First-principles data

Calculations on LiYCrO4 (space group P21/c) with PBE+U yield a formation enthalpy of -2.81 eV per atom.

Calculations on AuYOS (space group P3m1, trigonal) with GGA-PBEsol yield a lowest zone-center optical phonon frequency (negative if imaginary) of -98.06 1/cm.

As measured, GeSb2Te4 (phase not stated) has a formation enthalpy of -92 kJ/mol. Calculations on GeSb₂Te₄ (space group I-4m2, tetragonal) with GGA-PBE yield a formation enthalpy of 0.00 eV per atom.

Calculations on CdCs₂SeSO₆ (space group R3m, rhombohedral) (at p = 1.5 GPa) with r²SCAN yield a conduction-band effective mass of 0.68 m_e.

Experiment gives InGaO3 (β-Ga2O3 type, C2/m) a band gap of 3.3 eV (approximate). With HSE06+D3(BJ), we obtain for InGaO3 (space group P63/mmc) a calculated bandgap energy of 2.91 eV.

With PBE+D3(BJ), we obtain for ReMoS₄ (space group C2/m, monoclinic) (ε_[001] = +1%, uniaxial) a mean atomic volume of 17.1 Å³ per atom.

Calculations on InScYN₃ (space group P3m1, trigonal) (uniaxial ε_[0001] = -3%, ε⊥ = 0) with LDA yield a conduction-band effective mass of 0.48 m_e.

With GGA-PBEsol, we obtain for MgGeO₃ (space group C2/m, monoclinic) a harmonic mean of the directional hole effective masses of 2.815 m_e.

With revPBE, we obtain for MoWO₆ (space group P4cc, tetragonal) (ε_biax = -2% in the (110) plane) (remark: doubtful) a conduction-band effective mass of 0.25 m_e.

Calculations on NbZr₂HfO₈ (space group Pmm2, orthorhombic) (ε_biax = +2% in the (001) plane) with GGA-PBEsol yield a mean atomic volume of 11.2 Å³ per atom.

With PET-OMat-S (machine-learned potential), we obtain for ZnMg₃Te₄ (space group P-4m2, tetragonal) a formation enthalpy of -0.77 eV per atom.

With GGA-PBEsol, we obtain for VMg₄N₄ (space group P-43m, cubic) (ISPIN = 1) an energy relative to the ferromagnetically initialized configuration of 89.54 meV per V atom.